| Compound | Symmetry | System | Theory | DOS within ~0.2 eV of E$_F$ [states/eV per atom] | Fermi-surface average of v$_F$ [10⁵ m/s] |
|---|---|---|---|---|---|
| titanium vanadium carbide TiVC$_2$ | P4/mmm, no. 123 | with the lattice vectors of TiNbC$_2$ | WC | 0.495 | 3.872 |